formula; case; functional; remark; result
amorphous GeSe2; one HCl molecule; transition-state theory on rev-vdW-DF2 on r2SCAN+rVV10 geometries; "not checked against measurements; a learned potential made the glass; may hold only below about 10^4 Pa; uncertain by an order of magnitude or more; a real film may be far more permeable; in some cells the gas only turns or shifts at the saddle, or the barrier is only a lower bound for its path, or a lower path may be missing, or the top is approximate, as no saddle converged, or one of the path's saddles is unconfirmed, so the barrier may be too low"; log10 permeability in mol/(m s Pa) at 25 °C (dilute-gas limit, median of 5 cells) -24.2
non-crystalline La2Si2O7; one H2O molecule; transition-state theory on r2SCAN on r2SCAN+rVV10 geometries; "not checked against measurements; a learned potential made the glass; for the intact gas, which may also react with the glass; uncertain by an order of magnitude or more; a real film may be far more permeable; in some cells what the saddle joins is unconfirmed, or the barrier is only a lower bound for its path, or a lower path may be missing"; "log10 permeability in mol/(m s Pa) at 200 °C (dilute-gas limit, median of 5 cells) -27.4; log10 permeability in mol/(m s Pa) at 400 °C (dilute-gas limit, median of 5 cells) -24.2; log10 permeability in mol/(m s Pa) at 900 °C (dilute-gas limit, median of 5 cells) -20.8"
non-crystalline Y2Si2O7; one N2 molecule, at one cell's bottleneck, in a ring of 3 Y, 2 Si and 5 O atoms, centred 1.74 Å from the nearest atom of the undisturbed glass, closest contact N to O 2.27 Å; transition-state theory on r2SCAN+rVV10; "not checked against measurements; a learned potential made the glass; bonds of the glass change; a lower path may be missing; uncertain by an order of magnitude or more; a real film may be far more permeable"; "log10 P at 25 °C for that cell (dilute-gas permeability P in mol/(m·s·Pa)) -61.6; log10 P at 200 °C for that cell (dilute-gas permeability P in mol/(m·s·Pa)) -44.5; log10 P at 400 °C for that cell (dilute-gas permeability P in mol/(m·s·Pa)) -35.8; log10 P at 900 °C for that cell (dilute-gas permeability P in mol/(m·s·Pa)) -26.9"
a-SiOₓ (x = 1.75, Si40O70 model); one N2 molecule, at one cell's bottleneck, in a ring of 7 Si and 6 O atoms, centred 2.13 Å from the nearest atom of the undisturbed glass, closest contact N to O 2.56 Å; transition-state theory on r2SCAN+rVV10; "not checked against measurements; the glass is a bond-switching model; uncertain by an order of magnitude or more; a real film may be far more permeable"; "log10 P at 25 °C for that cell (dilute-gas permeability P in mol/(m·s·Pa)) -36.2; log10 P at 200 °C for that cell (dilute-gas permeability P in mol/(m·s·Pa)) -28.5; log10 P at 400 °C for that cell (dilute-gas permeability P in mol/(m·s·Pa)) -24.5; log10 P at 900 °C for that cell (dilute-gas permeability P in mol/(m·s·Pa)) -20.4"
non-crystalline TiSi2O6; one CO2 molecule; transition-state theory on PBE0-D3(BJ) on r2SCAN+rVV10 geometries; "not checked against measurements; a learned potential made the glass; for the intact gas, which may also react with the glass; uncertain by an order of magnitude or more; a real film may be far more permeable; in some cells counted from a lower form of the glass"; "log10 permeability in mol/(m s Pa) at 200 °C (dilute-gas limit, median of 5 cells) -27.8; log10 permeability in mol/(m s Pa) at 400 °C (dilute-gas limit, median of 5 cells) -24.3; log10 permeability in mol/(m s Pa) at 900 °C (dilute-gas limit, median of 5 cells) -20.6"